* orthorhombic Rh5LuLaB4 (#42): r²SCAN Lu–neighbour distance averaged over the 21 closest atoms 3.199 Å